formula, case, functional, remark, result
amorphous SiO2 with 4.1×10¹⁴ OH/cm², "reaction O-H* + O-GeF3* → (O)2GeF2* + HF (later ligand exchange; following O-H* + GeF4 → O-GeF3* + HF; the grafted Ge is bonded to one O and one OH of the surface), 1.45 nm² supercell", r2SCAN+rVV10, this method missed its lab check on barriers; one patch of a glass that a learned potential made, reaction barrier 0.94 eV; backward barrier from the adsorbed products 0.47 eV
H-terminated Si(110), "reaction H* + H* → H2(g) (recombinative desorption) at two top atoms that face each other across a trough (Si-H and Si-H), 1.25 nm² supercell", RPBE//r2SCAN+rVV10, r2SCAN+rVV10 missed its lab check on barriers, reaction barrier 2.29 eV; backward barrier from the adsorbed products 0.23 eV
H-terminated Ge(110) (one H per surface Ge atom), "etch step (*Ge)(*GeH)2GeH → the surface without it + GeH2(g) (GeH2 leaving, with its neighbour's H), cell area 1.36 nm²", r2SCAN+rVV10, this method missed its lab check on barriers; for the first to leave a perfect terrace; the products lie above the transition state; the saddle covers only part of the step, activation barrier 2.63 eV; overall activation barrier including desorption (largest uphill energy difference from any state to a later one) 4.84 eV
β-Si3N4(0001) slab capped with 6.0 NH2/nm² and 6.0 NH/nm², "etch step (*N)2(*NH)SiF + HF(g) + H2O(g) → (*N)2SiF2···*NH2 + H2O(g) (HF adding across the Si-N back bond (to *NH), with H2O as the proton's relay; biaxially strained by -4%), cell area 1.38 nm²", RPBE//r2SCAN+rVV10, r2SCAN+rVV10 missed its lab check on barriers; other bonds change too, "E_a (from the adsorbed state) 1.60 eV; ΔE_TS vs. isolated reactants 0.99 eV; energy barrier for the reverse reaction, starting from an intermediate 0.92 eV; overall activation barrier including desorption (largest uphill energy difference from any state to a later one) 1.60 eV"
bare amorphous Al2O3 surface, "ligand transfer O* + COF2 → O-COF* + F*, which hands F to a top Al atom (originally bonded to 3 O), 1.11 nm² supercell", r2SCAN+rVV10, not checked against measurements; a higher saddle may lie on the way; one patch of a glass that a learned potential made; the saddle covers only a later part of the step, E_a from the adsorbed state 0.30 eV; ΔE_TS (relative to the separated reactants) -1.14 eV